Calculated properties

wet-chemical oxidation of silicon by an aqueous HCl/H2O2 mixture as modeled at the Si-Si bond of the SiH(SiH3)F-SiH3 cluster, stepwise oxidation mechanism, with 3 additional explicit waters, etchant as a preformed complex at 1 M / PBE0-D3(BJ)/SMD//B3LYP-D4 (remark: this method missed its lab check; the change with temperature is unreliable) / log10 of the per-bond transition state theory rate in s⁻¹ at 80 °C with 1 M preformed etchant complex: -1.9